Computed values

crystal; space group; case; functional; remark; result
VSn2S6; -; sheet, +2% biaxial strain in its plane; PBEsol; doubtful; "mean distance to the nearest neighbour 2.446 Å; height between the outermost atoms 2.986 Å; shortest distance from S to its first shell of neighbours 2.336 Å; longest distance from S to its first shell of neighbours 2.638 Å"
Al3 C4 Ta2; P63/mmc; +2% (11-20) biaxial strain, out-of-plane dimension fixed; r2SCAN; -; "mean distance to the nearest neighbour 2.069 Å; shortest distance from Ta to its first shell of neighbours 2.221 Å; longest distance from Ta to its first shell of neighbours 2.510 Å"
Mo1 Re1 S4; -; 2D form, lattice parameters set to MoReSe4 values; PBE; -; "mean distance to the nearest neighbour 2.401 Å; height between the outermost atoms 3.071 Å; mean distance from the S site to its 3 nearest neighbours 2.420 Å"
Hg4 S7 Se1 Zn4; P3m1; -4.5% [0001] uniaxial strain, lateral dimensions fixed; PBE; -; "mean distance to the nearest neighbour 2.413 Å; shortest distance from Zn to its first shell of neighbours 2.306 Å; longest distance from Zn to its first shell of neighbours 2.453 Å"
ordered AlP0.5As0.5; Pm; +1.6% [010] uniaxial strain, lateral dimensions fixed; PBE; -; "mean distance to the nearest neighbour 2.422 Å; shortest distance from As to its first shell of neighbours 2.453 Å; longest distance from As to its first shell of neighbours 2.487 Å"
I3 P1; -; 2D form; PBE; -; "mean distance to the nearest neighbour 2.805 Å; height between the outermost atoms 3.250 Å; lattice constant a 7.097 Å; mean distance from the P site to its 6 nearest neighbours 2.805 Å"
Hf1 Mo1 O5; Pm; +3% (001) biaxial strain, out-of-plane dimension fixed; PBE; -; "mean distance to the nearest neighbour 1.904 Å; shortest distance from Hf to its first shell of neighbours 1.998 Å; longest distance from Hf to its first shell of neighbours 2.414 Å"
Mg2 Sb1; Fm-3m; lattice parameters set to Mg2Pb values; PBEsol; -; "mean distance to the nearest neighbour 2.956 Å; mean distance from the Sb site to its 8 nearest neighbours 2.956 Å"
ordered Sn0.25Si0.25Ge0.5; R3m; +2.4% [0001] uniaxial strain, lateral dimensions fixed; PBEsol; -; "mean distance to the nearest neighbour 2.502 Å; shortest distance from Sn to its first shell of neighbours 2.594 Å; longest distance from Sn to its first shell of neighbours 2.696 Å"
PbSi5N8; R-3m; +4.5% biaxial strain in the (0001) plane, other dimensions held; PBEsol; -; "mean distance to the nearest neighbour 1.914 Å; shortest distance from Pb to its first shell of neighbours 2.186 Å; longest distance from Pb to its first shell of neighbours 2.186 Å"
HfO2; P42/nmc; +3% uniaxial strain along [100], other dimensions held; PBE; -; "mean distance to the nearest neighbour 2.078 Å; shortest distance from Hf to its first shell of neighbours 2.068 Å; longest distance from Hf to its first shell of neighbours 2.098 Å"
Ce1 La1 O3; P3m1; +2.4% (0001) biaxial strain, out-of-plane dimension fixed; PBEsol; -; "mean distance to the nearest neighbour 2.405 Å; shortest distance from La to its first shell of neighbours 2.385 Å; longest distance from La to its first shell of neighbours 2.703 Å"